First-principles data

compound & case & theory & remark & quadrupole coupling C_Q of ¹⁷O [MHz] \\
\hline
amorphous phase of InGaZnO4 (3 K/ps quench) & O atom (bonded to 2 In, 1 Ga and 1 Zn; 3.27 Å from the defect) at interstitial H (charge -1; as a hydroxyl; nearest metals Ga at 2.6 Å, Ga at 2.6 Å, Zn at 3.1 Å, Zn at 3.1 Å and Zn at 3.2 Å) & LAK on r2SCAN geometries & such values missed their lab check; a learned potential made the glass; metals trap two of the electrons, and in HSE06 such forms are almost never as stable as charge +1; includes a lasting rearrangement of the glass & 3.63 \\